V-phase AlSc₂Si₂ / r2SCAN+rVV10 / density: 3.33 g/cm3 / ΔE vs. competing phases: -26 meV per atom / cohesive energy of the solid: 5.12 eV/atom / N(EF): 0.31 per eV per atom
SnCu₂Rb₂Te₄ (space group Ibam, orthorhombic) / DFT-HSE06 / calculated band-gap energy: 1.2 eV
LaBa₈ (space group I4/mmm, tetragonal), (001) face / DFT-r2SCAN / E_vac − EF: 2.3 eV
EuBr₂ (space group Pnnm, orthorhombic) / DFT-r2SCAN / magnetization M: 2.3 Bohr magnetons per atom
MnSr₂S₃ (space group Pnma, orthorhombic) / r2SCAN+rVV10 / shear modulus G: 31 GPa / elastic modulus: 78 GPa
ordered BeTe₀.₇₅Se₀.₂₅ (space group I4̄2m, tetragonal) / r2SCAN+rVV10 / shear modulus G: 46 GPa / elastic modulus: 112 GPa
Ca4NiO6 (space group R-3c) / DFT-r2SCAN / ΔEf: -2.6 eV/atom
In₂Sc₅O₂ (space group Imma, orthorhombic) / DFT-r2SCAN / ΔEf: -1.7 eV/atom
Co₂Sc₃Ge₃ (space group Cmcm, orthorhombic), (170) face, no spin / DFT-PBEsol / E_vac − EF: 3.7 eV
Ti₂C (space group R3̄m, rhombohedral), no spin / DFT-r2SCAN / bulk elastic modulus: 142 GPa
Fe4Ni5 (space group I4/mmm) / r2SCAN+DMFT at 600 K with a fixed double counting, paramagnetic, from the conductivity under 0.5 eV / plasma energy from the DMFT conductivity integrated up to 0.5 eV: 5.14 eV
CrScCl₆ (space group P3̄1c, trigonal) / r2SCAN+U+rVV10 / four-phonon contribution to the total scattering rate of heat-carrying phonons at 300 K (BTE, r2SCAN+U): 12.0 % / mean free path at which the normalized cumulative κph reaches 0.5 at 300 K in r²SCAN+U BTE calculations: 23.7 nm
MoTa₂Ti (space group Immm, orthorhombic) / r2SCAN+rVV10 / bulk elastic modulus: 190 GPa
α-CdSO₄ / DFT-r2SCAN / ΔEf: -1.5 eV/atom; vs experiment: formation enthalpy = -926.17 kJ/mol (298 K)
Ni₂Co₇ (space group P3̄1m, trigonal) / r2SCAN, quasi-harmonic to first order / mean linear thermal expansion coefficient at 300 K from r2SCAN: 11.1 ppm/°C / average linear thermal expansion coefficient from 300 to 1000 K calculated with r2SCAN: 11.9 ppm/°C / Grüneisen γ (300 K, r²SCAN): 1.91 / (∂P/∂T)_V at 300 K (r2SCAN): 7.00 MPa/K
V₂Ca₂SrO₈ (space group R3̄, rhombohedral) / Boltzmann equation in r2SCAN+U / off-diagonal share of the phonon thermal conductivity at 300 K (Hubbard-corrected r2SCAN): 32.17 % / ratio of maximum to minimum directional lattice thermal conductivity at 300 K from the Boltzmann transport equation with r2SCAN+U: 1.38 / smallest principal value of the lattice thermal conductivity tensor at 300 K from the Boltzmann transport equation with r²SCAN+U: 1.59 W/m-K / r2SCAN+U average phonon linewidth-to-frequency ratio at 300 K: 6.2 % / average lattice thermal conductivity at 300 K from the Boltzmann transport equation with r2SCAN+U: 1.79 W/m-K
InAgSeS (space group I2₁2₁2₁, orthorhombic) / an optimally tuned hybrid (PBE-based) / short-range HFX fraction αSR (tuned): 30.5 % / quadratic spread of the Wannier function used to tune the functional: 2.54 Å²
Sr6RhPt (space group P-31c), wavelength: 633, thickness: 10 / r2SCAN, from the optical spectrum / Drude plasma frequency: 2.00 eV
Ca2Pd2Cd (space group C2/c), (11-1) surface / DFT-r2SCAN / surface energy per unit area: 0.9 J m⁻²
Sr₂CuAs₂O₈ (space group C2/m, monoclinic) / r2SCAN+U / mean atomic volume: 15 Å³/atom
BiLaSr (space group I4/mmm, tetragonal) / DFT-r2SCAN / average interband ε2 from 800 to 2500 nm: 9.4 / volume-normalized absorption cross-section of a small spherical particle in water, averaged over λ = 700–1350 nm: 9.57 μm² per μm³ / volume-normalized absorption cross-section of a small spherical particle in water, averaged over λ = 400–700 nm: 12.4 μm² per μm³
La₅Si₃N₉ (space group Cmce, orthorhombic) / DFT-HSE06 / calculated smallest direct gap: 2.92 eV / calculated electronic band gap Eg with SOC included: 2.92 eV
Th2Au3Al4Si2 (space group Cmmm), (110) surface / DFT-r2SCAN / E_vac − EF: 4.1 eV
Al₃Ga₂ZnTa₂ (space group P4̄m2, tetragonal) / DFT-r2SCAN / ΔEf: -0.3 eV/atom